Simulation summary

According to DFT (r2SCAN), orthorhombic In3SnO6 (Ibca) has a polarised reflectance contrast ΔR at 633 nm of 1 points, an average interband ε2 from 800 to 2500 nm of 4.5, an average C_abs/V of a small sphere in water (λ = 700–1350 nm) of 36.3 μm² per μm³ and an average C_abs/V of a small sphere in water (λ = 400–700 nm) of 3.8 μm² per μm³.

At the DFT (r2SCAN) level, cubic Mg3ScO4 (Pm-3m) shows a polarised reflectance contrast ΔR at 633 nm of 0 points, an average interband ε2 from 800 to 2500 nm of 0.2, an average C_abs/V of a small sphere in water (λ = 700–1350 nm) of 61.6 μm² per μm³ and an average C_abs/V of a small sphere in water (λ = 400–700 nm) of 5.2 μm² per μm³.

According to DFT (r2SCAN), rhombohedral Na2Nd2TbTe2Se3 (R3m) (wavelength: 633, thickness: 10) has a polarised reflectance contrast ΔR at 633 nm of 26 points.

According to DFT (r2SCAN), tetragonal Na4Li2GeSbS2 (I4/mmm) (wavelength: 633, thickness: 10) has a polarised reflectance contrast ΔR at 633 nm of 58 points.

According to r2SCAN+rVV10, K2Cu3Se3 (P63/mcm) has a polarised reflectance contrast ΔR at 633 nm of 11 points.